compound, space group, system, method, remark, result
In₂GaAl₄P₇, Cm, "neutral indium monovacancy (site 1 of 2), 28-atom cell, from the pure elements", HSE06, doubtful: it includes the strain energy of another functional's geometry, formation enthalpy 4.89 eV
Y₃Sc₃RuBi₂, P31m, "substitutional lead impurity at the bismuth site, 1 in 6", r2SCAN, "doubtful: the average over energy may be far from the value at the Fermi level itself, and can even change the other way", D(E) averaged from about 0.4 eV below to about 0.4 eV above EF 0.850 states/eV per atom
FeCo2F6, P-31m, -, r2SCAN, "doubtful: the cells may differ in a second way, such as a distortion that only some of them made, so their differences needn't come from the stated change", D(E) averaged from about 0.4 eV below to about 0.4 eV above EF 0.590 states/eV per atom; spin polarisation in the vicinity of the Fermi level 6.66 %
Nb₂Sn, I4/mmm, -, HISS, -, calculated E_gap 0.00 eV
Ba₂Al(10-10) surface, P-62m, 15.2 Å film, PBEsol, -, D(E) averaged from about 0.2 eV below to about 0.2 eV above EF 1.150 states/eV per atom
Ti₂Nb₃N₅(010) surface, C2/m, 6.5 Å film, HSE06, -, E_vac − EF 2.50 eV
Ti₅In₆, Immm, "neutral titanium monovacancy (site 2 of 3), 33-atom cell, Ti-rich", HSE06, doubtful: it includes the strain energy of another functional's geometry, formation enthalpy -0.68 eV
K₂VFCl₄, P4/mmm, "neutral fluorine monovacancy, 32-atom cell", r2SCAN, -, D(E) averaged from about 0.4 eV below to about 0.4 eV above EF 0.294 states/eV per atom; spin polarisation in the vicinity of the Fermi level 100 %; net μ_spin per cell 9 μ_B; maximum spin magnetic moment on a single atom 1.806 μ_B
La₃Cu₄Al₄, I-42m, "substitutional zinc impurity at the copper site, 1 in 12", PBEsol, -, D(E) averaged from about 0.4 eV below to about 0.4 eV above EF 0.549 states/eV per atom
CoRh₄, I4/m, -, HSE12s, -, D(E) averaged from about 0.4 eV below to about 0.4 eV above EF 0.694 states/eV per atom; spin polarisation in the vicinity of the Fermi level -17.60 %; maximum spin magnetic moment on a single atom 2.618 μ_B
InAl3Te4, P63mc, "Bi substituting for Te (site 1 of 4), 1 in 24", SevenNet-l3i5+D3(BJ) (machine-learned potential), -, substitution energy E_sub 1.41 eV
TiAl(010) surface, Pmma, 5.8 Å film, r2SCAN+D3(BJ)-ATM, -, D(E) averaged from about 0.2 eV below to about 0.2 eV above EF 1.330 states/eV per atom